monoclinic Cs2 K1 Mg2 Te4 Tl1 in Cm, #8 was studied in HSE06, where its calculated band-gap energy equals 2.34 eV.
tetragonal Co1 La1 P2 Pd1(110) surface in P4/nmm, #129 (t_film = 6.2 Å) was studied in HSE12, where its calculated band-gap energy equals 0.00 eV.
The (100) surface of RbZnInAs2 in C2/m (13.5 Å film) was studied in HISS, where its calculated band-gap energy equals 1.13 eV.
Within r2SCAN, triclinic ordered Cu2GeSTe1.5Se0.5 in P1, #1 is found to have a calculated band-gap energy of 0.00 eV.
The (110) surface of TiNbRu2 in P4/mmm (10.8 Å film) was studied in r2SCAN, where its calculated band-gap energy equals 0.00 eV.
YbNi2As2 in Fmmm was studied in LDA (remark: 4f levels left out), where its calculated band-gap energy equals 0.00 eV.
A thin (11-20)-oriented layer of Bi1 O3 Sr1 (≈12-Å-thick layer with the outermost O substituted by S, indices in the ordered crystal's lattice basis) was studied in HSE06, where its calculated band-gap energy equals 1.84 eV.
A 2D slab of trigonal Ag1 P2 Sc1 Se6 in P-31c, #163 (1L) was studied in HSE06+D3, where its calculated band-gap energy equals 2.71 eV.
Within PBEsol, a thin (010)-oriented layer of C5 Hf3 Nb1 V1 (thickness t ≈ 9 Å (ordered-cell indices)) is found to have a calculated band-gap energy of 0.00 eV.
tetragonal Ga1 Sn2 Zr5(101) surface in I4/mcm, #140 (t_film = 12.2 Å) was studied in r2SCAN+SOC, where its calculated band-gap energy equals 0.00 eV.
Within HSE06, monoclinic Ge2 Hf2 Ti1 in C2/m, #12 is found to have a calculated band-gap energy of 0.00 eV.
Within rMGGAC, cubic Al1 La2 Mg1(110) surface in Fm-3m, #225 (t_film = 13.5 Å) is found to have a calculated band-gap energy of 0.00 eV.
Within r2SCAN, the (001) facet of orthorhombic titanium monotelluride (TiTe) in Pnma, #62 (t_film = 10.0 Å) is found to have a calculated band-gap energy of 0.00 eV.
Within HSE06, monoclinic Ag1 S1 Se1 Y1(001) surface in P2_1, #4 (t_film = 13.0 Å) is found to have a calculated band-gap energy of 2.49 eV.
triclinic Br6 Li2 Mn1 Tl1(100) surface in P-1, #2 (t_film = 10.4 Å) was studied in HSEsol (remark: doubtful: the cells may differ in a second way, such as a distortion that only some of them made, so their differences needn't come from the stated change), where its calculated band-gap energy equals 1.15 eV.
Within HSE06, orthorhombic Ge1 Ir6 Zn5 in Cmmm, #65 is found to have a calculated band-gap energy of 0.00 eV.
A thin (110)-oriented layer of B4 C1 O4 (≈12-Å-thick layer with the outermost O substituted by S, indices in the ordered crystal's lattice basis) was studied in r2SCAN, where its calculated band-gap energy equals 2.52 eV.
Within HSE06, a thin (110)-oriented layer of Mo1 Nb1 (thickness of about 9 Å, with substitution of the outermost Nb by Ti) is found to have a calculated band-gap energy of 0.00 eV.
Within HSE06, hexagonal Al6 Ir1 Si2(10-10) surface in P-62m, #189 (t_film = 17.3 Å) is found to have a calculated band-gap energy of 0.00 eV.
Within PBEsol+DMFT, orthorhombic La1 Ni1 Si1 Sn1 in Cmcm, #63 is found to have a calculated band-gap energy of 0.00 eV.
Within HISS, Zr3Ti2TaN6 in C2/m is found to have a calculated band-gap energy of 0.00 eV.
Within HSE06, orthorhombic Mg3 Pd1 Pt1(001) surface in Cmcm, #63 (t_film = 9.1 Å) is found to have a calculated band-gap energy of 0.00 eV.
The (010) surface of Rb2Na3Br5 in C2/m (4.5 Å film) was studied in HSE12s, where its calculated band-gap energy equals 5.27 eV.
The (001) surface of Ag2Te3 in Immm (14.9 Å film) was studied in r2SCAN, where its calculated band-gap energy equals 0.00 eV.
Within r2SCAN+D3(BJ), rhombohedral ordered K2.5Li0.5Sb(10-10) surface in R-3m, #166 (t_film = 8.6 Å) is found to have a calculated band-gap energy of 0.00 eV.
Within LDA, rhombohedral trinickel diselenide(10-10) surface (t_film = 8.6 Å) is found to have a calculated band-gap energy of 0.00 eV.
Within HSE06, tetragonal Ba1 Fe1 P1(100) surface in P4/nmm, #129 (t_film = 13.3 Å) is found to have a calculated band-gap energy of 0.00 eV.
tetragonal Cr1 Mo1 N2 Nb1 W1 in P4mm, #99 was studied in PBEsol+SOC, where its calculated band-gap energy equals 0.00 eV.
Within r2SCAN-L, monoclinic Mo2 Se5 Te3 V1 W1 in Pm, #6 is found to have a calculated band-gap energy of 0.00 eV.
Within r2SCAN, the (100) surface of Mg4Pt2Ga3 in C2/m (13.6 Å film) is found to have a calculated band-gap energy of 0.00 eV.
monoclinic Mn1 Nb5 Ni2 Ta4 in C2/m, #12 was studied in BEEF-vdW, where its calculated band-gap energy equals 0.00 eV.
The (110) surface of TaRh2Al in P4/mmm (8.1 Å film) was studied in r2SCAN, where its calculated band-gap energy equals 0.00 eV.